DFT results

Compound & Symmetry & System & Functional & Average screening contribution to the In 3d5/2 shift [eV] \\
\hline
ordered CuIn0.5Ga0.5Te2 & I-4 & element: In & r2SCAN meta-GGA & 0.47 \\